Q: What does r2SCAN on HSE06 geometries give for Fe on the Ti site (Fe_Ti) in anatase (titanium dioxide) (q = +2, S = 2, approx. Cs point group) (remark: a lower, rearranged state exists)?
A: The net spin on all the Fe atoms is 2.42 electrons, the net spin on all the O atoms is 1.58 electrons and the net spin on all the Ti atoms is -0.01 electrons.

Task: estimate the ωB97M-V without VV10//ωB97X-D3(BJ) result for gaseous Hf(OMe)4(NCMe) (name: (acetonitrile)tetramethoxohafnium) (remark: not checked against measurements).
Answer: mean static electronic polarizability 21.2 Å³

Q: What does scalar-relativistic LDA give for a free pair of neutral manganese and lutetium atoms (pair energy minus the sum of the isolated-atom energies, lowest state found) (remark: not checked against measurements)?
A: The interaction energy (0.3 Å apart) is 9774.1 eV, the interaction energy (0.35 Å apart) is 6485.9 eV, the interaction energy (0.4 Å apart) is 4384.5 eV, the interaction energy (0.45 Å apart) is 3030.6 eV, the interaction energy (0.5 Å apart) is 2151.1 eV and the interaction energy (0.6 Å apart) is 1151.3 eV.

Q: What does HSE give for F on S's site beside a vacancy of S in the same plane in free-standing monolayer 2H-MoS2?
A: The most stable charge with Fermi level in mid gap is 0.00 e, the highest stable charge is 1 e and the lowest stable charge is -1 e.

Q: What does r2SCAN on r2SCAN+rVV10 geometries give for the reaction Al-N + NH3 → Al-NH2 + H-N of one molecule with one Al-N bond in amorphous AlN (at one 1.9 Å bond picked as typical, with the attacked Al bonded to 4 N, and the leaving N to 4 Al at angles of 112°, 116° and 121° to the bond) (remark: not checked against measurements; a learned potential made the glass; other bonds change too; the search is unsure in glasses with a metal)?
A: The energy of the molecule beside the bond before it reacts (relative to the free gas and the empty glass) is 4.35 eV.

Task: estimate the ωB97M-V/SMD//B3LYP-D4 result for the aqueous cleavage of the Si-C bond of Si(OH)2F-CH2SiH3 (a cluster model of SiC or SiCO) by F⁻ (3 further explicit waters, etchant at 1 mol/L, associative path) (remark: this method missed its lab check).
Answer: electronic energy of the reactant complex relative to the separated reactants -61.6 kJ/mol, electronic energy of the first transition state relative to the separated reactants (Si-F forms) -44.9 kJ/mol, electronic energy of the intermediate relative to the separated reactants (adduct) -65.6 kJ/mol, electronic energy of the second transition state relative to the separated reactants (Si-C breaks and H transfer) 77.0 kJ/mol and electronic energy of the product complex relative to the separated reactants -155.2 kJ/mol

Q: What does ωB97M-V//r2SCAN+rVV10 give for the reaction O-H* + (O)2HfCl2* → (O)3HfCl* + HCl (later ligand exchange; following O-H* + HfCl4 → O-HfCl3* + HCl and then O-H* + O-HfCl3* → (O)2HfCl2* + HCl; the grafted Hf is bonded to two O and one OH of the surface) on a-SiO2 surface, OH coverage 4.1 nm⁻² (1.45 nm² simulation cell) (remark: not checked against measurements; one patch of a glass that a learned potential made)?
A: The reaction energy (to the separated products) is 1.27 eV, the reaction energy (to the adsorbed products, before desorption) is 0.73 eV and the desorption energy of the gaseous product is 0.54 eV.

Q: What does GGA-PBEsol give for Y-doped monoclinic ZrO2 (P21/c) with Y on 6.25% of cation sites and charge-compensating vacancies on 1.56% of O sites (lattice-matched to the polar phase's (111) plane under +1% biaxial strain, own minimum-energy orientation, cation disorder from a single Zr30Y2O63 SQS) (remark: not checked against measurements)?
A: The mean static permittivity (at fixed strain) is 21.5, the static permittivity normal to the film (at fixed strain, with its long axis at about 55° to the film's normal, its twofold axis at about 55° to the film's normal and the normal within its obtuse angle) is 22.5, the mean optical permittivity is 5.40, the lowest principal static permittivity (at fixed strain) is 19.0, the middle principal static permittivity (at fixed strain) is 22.2 and the highest principal static permittivity (at fixed strain) is 23.4.

Q: What does r²SCAN give for vacancy-assisted W migration in titanium diboride (#191) (substitutional on the Ti site, paired with a Ti vacancy, chemical potentials limited by the elemental phases or spontaneous vacancy formation, competing compounds neglected) (remark: this method missed its lab check; may not be converged with the cell's size; diffusion in real samples may be far faster)?
A: The activation energy of diffusion with equilibrium vacancies (Ti-rich) is 12.36 eV and the activation energy of diffusion with equilibrium vacancies (B-rich) is 9.00 eV.

Task: estimate the HSE result for W at an interstitial site (W_i) in ScAl7N8 (#8) (ordered phase of the alloy).
Answer: distance from the W atom to its nearest neighbour, N (charge 0) 2.19 Å

Q: What does r²SCAN give for a substrate-free layer, 1.71 nm thick, parallel to the (0001) plane of ruthenium (#194) (8 layers of atoms, upper face decorated with ordered fluorine adatoms (7.9 nm⁻²), J ∥ [11-20], T = 300 K) (remark: not checked against measurements)?
A: The ballistic conductance per width is 28.6 G₀/nm, the ballistic conductance per cross-sectional area is 1.30 ×10¹⁵ S/m², the ratio to the bulk's ballistic conductance per area is 0.890, the ratio to the bulk's conductivity (at the same constant relaxation time) is 0.677 and the ratio to the clean film's ballistic conductance (along the same crystal direction) is 0.858.

Q: What does r²SCAN give for an O atom (bonded to 2 In and 1 Ga; 3.48 Å from the defect) at interstitial H (charge -1; as H on metal; nearest metals In at 1.8 Å, In at 2.0 Å, In at 3.3 Å, Zn at 3.4 Å and Ga at 3.4 Å) in low-density amorphous structure of InGaZnO4 at 5.53 grams per cubic centimetre (remark: such values missed their lab check; a learned potential made the glass; usually not the lowest form at this charge)?
A: The quadrupole coupling C_Q of ¹⁷O is 4.95 MHz and the field-gradient asymmetry η is 0.36.

Task: estimate the PBEsol on r2SCAN+rVV10 geometries result for Zr-substituted perovskite CaTiO3 (5 Zr on Ti sites per 8 formula units) (one SQS supercell relaxed to zero stress, P1 symmetry, pseudocubic a ≤ b ≤ c) (remark: not checked against measurements).
Answer: mean Born effective charge of Ca along a 2.44 e, mean Born effective charge of Ca along b 2.38 e, mean Born effective charge of Ca along c 2.45 e, mean Born effective charge of Ti along a 5.96 e, mean Born effective charge of Ti along b 5.85 e and mean Born effective charge of Ti along c 5.74 e

Q: What does r2SCAN+rVV10 give for polar orthorhombic (Pca21) Hf0.5Zr0.5O2 with Ca on 3.12% of the cation sites and compensating vacancies on 1.56% of the O sites (film orientation (111), +3% biaxial strain, Zr16Hf15CaO63 simulation cell, one quasi-random structure)?
A: The volume per cation site is 34.75 Å³, the mean polar displacement of the anions from their fluorite sites is 0.233 Å and the mean in-plane stress (positive if tensile) is 8.5 GPa.

Task: estimate the CCSD(T)//ωB97X-D3(BJ) result for the vapor-phase elimination of atomic Cl from AlCl3(AsH3) to give AlCl2(AsH3) (remark: not checked against measurements).
Answer: bond dissociation energy at 0 K 5.18 eV

Task: estimate the RPBE//rev-vdW-DF2 result for the reaction CH3F* → CH3* + F* on Cu(111) (remark: the reactant is unbound in this method, so this means little).
Answer: activation barrier from the adsorbed reactant 1.46 eV

Q: What does RPBE//rev-vdW-DF2 give for PF3 adsorbed on Ir(111) precovered with 5.6 CO per nm² (1.61 nm² cell) (remark: the same calculation in rev-vdW-DF2 missed its lab check on clean surfaces)?
A: The adsorption energy (negative if bound) is -1.01 eV.

Q: What does HISS give for an O vacancy near the interface of amorphous Al2O3 on amorphous InGaZnO4 (1.4 Å into the amorphous Al2O3 from interface 2, total charge +2, reaction: H in the O vacancy + H on a nearby anion → the vacancy + H2) (remark: one path at one site in one model; the start differs between HSE06 and r2SCAN; the end differs between HSE06 and r2SCAN; not checked against measurements)?
A: The reaction energy (final less initial state) is 0.98 eV.

Task: estimate the HSE06 (partly with r2SCAN force constants) + T-matrix and Boltzmann transport result for a substitutional F impurity (F_C) in carbon (#227) (q = -1, 2 unpaired spins, without phonon-carrier scattering) (remark: the same calculation in r2SCAN missed its lab check on dopants that give free carriers; leaves out scattering by the defect's spin or reorientation; from a small supercell, whose images affect the defect strongly).
Answer: threshold defect concentration (lowering the lattice thermal conductivity at 300 K by 10%) 1.6e+18 cm⁻³ and threshold defect concentration (lowering the lattice thermal conductivity at 300 K by 50%) 2.2e+19 cm⁻³

Task: estimate the r²SCAN result for the Σ3 (112)[1-10] symmetric tilt grain boundary in rock-salt TaC (remark: not checked against measurements).
Answer: grain boundary energy 2.143 J/m² and excess volume per area 0.40 Å

Task: estimate the HSE06-D3(BJ)//r2SCAN+rVV10 result for the reaction [C2H3O2]* + Hf(MeCp)2Me(OMe) → Me* + [C2H3O2]Hf(MeCp)2(OMe) (Hf(MeCp)2Me(OMe) = methoxo(methyl)bis(methylcyclopentadienyl)hafnium) at a full inhibitor layer of acetic acid (bound by AcOH + NH2* → C2H3O2* + NH3; 4.3 per nm²) on amorphous Si3N4 with 4.3 NH2 and 4.3 NH per nm² (1.16 nm² cell) (remark: not checked against measurements; its edge-sharing tetrahedra may be unusually reactive; one patch of a glass that a learned potential made; the separated products may be too high; the slab has a lower form).
Answer: reaction energy (from the separated reactants to the separated products) -0.41 eV

Task: estimate the HSE result for Ga on Si's site next to Ga on Si's site in diamond cubic Si (Fd-3m) (charge -1, spin 1/2, about D3d symmetry, nucleus: Si with 4 Si at 2.35 to 2.36 Å, 5.87 Å from the atom with the most spin, mean of 6 alike) (remark: the isotropic part lacks core polarization).
Answer: isotropic ²⁹Si hyperfine coupling a -7.64 MHz and axial ²⁹Si hyperfine coupling b (A∥ = a + 2b) -1.57 MHz

Q: What does r2SCAN+rVV10 give for a shorted capacitor of wurtzite Al0.67Sc0.33N (0001) between Al-ended CoAl(001) electrodes (8 cation planes thick, ordered alloy with zigzag chains of the rarer cation, CsCl-type CoAl strained to fit the film, abrupt single-domain model, at the interface that the polarization points toward) (remark: not checked against measurements)?
A: The distance from the film's outermost cations to the electrode's first plane is 2.76 Å, the buckling of the electrode's first plane is 0.17 Å, the Bader charge of the nearer half of the electrode is -3.00 e/nm², the mean Bader charge of the film's outermost N is -2.24 e and the greatest height of the film's N beyond its outermost cations is -0.47 Å.

Task: estimate the TASK result for an O dangling bond with two Hf back bonds close to the interface of amorphous HfO2 on monolayer MoS2 (distance from interface 1 into the amorphous HfO2: 1.2 Å) (remark: one site in one model; shallow levels aren't counted).
Answer: stable charge with the Fermi level at the VBM of monolayer MoS2 0.00 e and stable charge with the Fermi level at the CBM of monolayer MoS2 -1 e